Computed values

Calculations on a substitutional Pb impurity at the Bi site in kyawthuite (bismuth antimonate) with r²SCAN with HSE06 band edges yield a unpaired electrons (charge +1) of 0.00, a unpaired electrons (charge 0) of 1 and a unpaired electrons (charge -1) of 0.00.